| crystal | space group | method | remark | alloy formation enthalpy from the P-3m1 parent compounds CsLi₃S₂ and CsAu₃S₂ [meV/atom] |
|---|---|---|---|---|
| monoclinic CsLiAu₂S₂ | C2/m | LDA | doubtful: it includes the strain energy of another functional's geometry | -69.81 |